{"compound": "Al2CsKSi2", "space_group": "P4mm", "method": "DFT (r2SCAN)", "density [g/cm³]": 2.755, "mean distance to the nearest neighbour [Å]": 2.863, "lattice constant a [Å]": 4.259, "lattice constant c [Å]": 9.375, "mean distance from the Cs site to its 8 nearest neighbours [Å]": 3.772}
{"compound": "InY2Zn", "space_group": "P4/mmm", "method": "hybrid DFT (HSE06)", "density of states within about 0.2 eV of the Fermi level [states/eV per atom]": 0.513, "mean Fermi velocity [10⁵ m/s]": 4.745, "shear modulus (Hill average) [GPa]": 39.51, "Young's modulus (Hill average) [GPa]": 97.87, "elastic constant C11 [GPa]": 91.50, "elastic constant C12 [GPa]": 46.00}